Computed values

## yttrium rhodium cobalt carbide (Y5Rh11Co4C4) (P4/mmm)
PBE results
E_f: -0.40 eV/atom

## ordered Cd0.2Zn0.8S (R3m)
PBEsol results
E_f: -0.76 eV/atom

## ordered InSe0.75S0.25 (P-6m2)
PET-MAD-S 1.6+D3(BJ) (machine-learned potential) results
E_f: -0.69 eV/atom

## intermetallic Ni2Cu (I4/mmm)
RPBE results
remark: doubtful: it includes the strain energy of another functional's geometry
E_f: 0.05 eV/atom

## TiHf (Pmm2)
PBE results
remark: doubtful: it includes the strain energy of another functional's geometry
E_f: 0.02 eV/atom

## Al3As2Sb (P3m1)
PBEsol results
E_f: -0.29 eV/atom

## intermetallic PdNi4 (R-3m), ferromagnetically ordered
PW91 results
remark: doubtful: it includes the strain energy of another functional's geometry
E_f: 0.08 eV/atom

## CuCaOS (Pmmm)
LDA results
E_f: -1.44 eV/atom

## ScInGa2S6 (P-3m1)
PBEsol results
E_f: -0.88 eV/atom

## intermetallic AgNiZn (P-62m)
LDA results
E_f: 0.09 eV/atom

## Ge3Bi2Se3Te3 (C2/m)
r2SCAN results
remark: doubtful: it includes the strain energy of another functional's geometry
E_f: -0.07 eV/atom

## cesium bismuth niobium oxide (CsBiNb2O7) (P4/mmm)
PBE results
remark: doubtful: it includes the strain energy of another functional's geometry
E_f: -2.16 eV/atom